Simulation summary

Q: What does DFT-r2SCAN give for Mg2AgHg3 in R-3m?
A: The atomic volume is 22 A^3/atom.